Calculated properties

Formula; Symmetry; System; Functional; Positron lifetime with N1 missing [ps]
Zr8Sn4CN3; P-3m1; vacancy: N1; r2SCAN, with the LDA for the positron, unrelaxed; 157